Computed values

compound	case	theory	average DOS within approximately ±0.2 eV of the Fermi level [states/eV per atom]	avg. Fermi velocity vF [10⁵ m/s]	strain energy [meV atom⁻¹]	uniaxial normal stress (compression negative) [GPa]
L10 AuCu	-1% [110] uniaxial strain	r²SCAN	0.286	9.793	0.293	-0.684